First-principles data

NiFeSb (space group F-43m) by r2SCAN (remark: not the ground state; without LO-TO splitting) => highest zone-center phonon frequency 236 cm⁻¹
1T-hafnium diselenide by rev-vdW-DF2 => bulk modulus 37 GPa